DFT results

formula; symmetry; functional; electric field gradient Vzz at Pd [×10²¹ V/m²]; quadrupole asymmetry parameter for palladium; magnitude of the Pd quadrupole coupling constant [MHz]; highest Pd NQR frequency [MHz]; electric field gradient Vzz at Si [×10²¹ V/m²]; quadrupole asymmetry parameter for silicon
Pd2Si2Yb; I4/mmm; DFT (r2SCAN); 0.89; 0.00; 14.1; 4.24; 0.69; 0.00